With transition-state theory on ωB97M-V//r²SCAN+rVV10, we obtain for the ligand transfer F* + MoO2Cl2 → Cl* + MoO2FCl, which hands Cl to a top La atom (originally bonded to 9 F) on LaF3(0001) (1.33 nm² cell) (remark: r2SCAN+rVV10 missed its lab check on barriers; a higher saddle may lie on the way; a lower path may exist; the products lie above the transition state) a common logarithm of the elementary-step rate constant in s⁻¹ at 150 °C, referenced to the adsorbed state of 10.5, a common logarithm of the elementary-step rate constant in s⁻¹ at 250 °C, referenced to the adsorbed state of 10.9 and a common logarithm of the elementary-step rate constant in s⁻¹ at 350 °C, referenced to the adsorbed state of 11.1.